DFT results

the reactant complex of the gas-phase protolysis Rh(NH2)2F4 + NH3 → Rh(NH2)3F3 + HF, quartet / PW6B95-D3(BJ)//ωB97X-D3(BJ) (remark: not checked against measurements) / ΔH(298 K) relative to separated reactants: -33.6 kJ mol⁻¹
reactant complex (RC) for the ligand-exchange reaction TiH2I2 + AlH3 → TiH3I + AlH2I in the gas phase, calculated as a singlet / PW6B95-D3(BJ)//ωB97X-D3(BJ) (remark: not checked against measurements) / ΔH(298 K) relative to separated reactants: -191.0 kJ mol⁻¹